[PBEsol ΔSCF on r2SCAN+rVV10 geometries] clean (110)-oriented NiAl surface, surface Ni atom (bonded to 6 Al and 4 Ni, and to In of the adsorbate; 0.2 Å below the adsorbate-free surface's top heavy atom) beside intact adsorbed InCl3, areal coverage of 1.08 per square nanometer (remark: its lab check passed, but had no case like this): core-level Ni 2p3/2 binding energy (from the Fermi level, calibrated to one measured line) = 853.01 eV, core-level Ni 2p3/2 binding-energy shift (relative to the substrate's own line) = 0.14 eV